Calculated properties

At the rSCAN level, Li3Ag3Sn2 (Pmmm) shows a density of states within about 0.4 eV of the Fermi level of 0.304 states/eV per atom.
According to PBE+D3(BJ), nitrogen replacing oxygen (site 1 of 3) in CrO$_{3}$ (Ama2, #40) (4.17% N-doped) has a lattice constant a of 5.767 Å, a lattice constant b of 8.464 Å, a lattice constant c of 4.741 Å, a mean distance from the doped site to its nearest neighbour of 1.618 Å and a change in volume per atom of -0.748 %.
At the PBE+D3(BJ) level, an atomically thin sheet of NbS$_{2}$ (R$\bar{3}$m, #166) (2-layer-thick film) shows a mean distance to the nearest neighbour of 2.468 Å, a height between the outermost atoms of 9.075 Å and a mean spacing of the layers of 5.968 Å.
According to DFT (PBEsol), a neutral Ce vacancy in CeCo2Si2 (I4/mmm, no. 139) (25-atom cell) has a density of states within about 0.4 eV of the Fermi level of 1.218 states/eV per atom.